Calculated properties

Formula & Symmetry & System & Theory & Remark & ΔE_sub [eV] \\
\hline
KHO & P21/c & Rb substituting for K, 1 in 24 & LDA & doubtful: it includes the strain energy of another functional's geometry & 0.11 \\
orthorhombic CsPbCl2Br & Cmmm, orthorhombic & Tl dopant on a Pb site (Tl(Pb)), 1 in 6 & r2SCAN+rVV10 & - & 1.35 \\
tetragonal Pb3S2Se & P4/mmm, tetragonal & Sn dopant on a Pb site (Sn(Pb)) (next to 5 S and 1 Se), 1 in 12 & GAM & doubtful: it includes the strain energy of another functional's geometry & 0.09 \\
Bi2Te3-type In2Te3 & - & Sn dopant on an In site (Sn(In)), 1 in 14 & rVV10 & - & 0.06 \\